First-principles data

[r²SCAN, from the optical spectrum] rhombohedral Zr10Al3N16 in R-3m, rhombohedral: conduction-electron plasma energy = 2.16 eV
[DFT-r2SCAN] orthorhombic WErB4 in Pbam, orthorhombic (remark: 4f moments left out): magnetic moment per atom = 0.0 Bohr magnetons per atom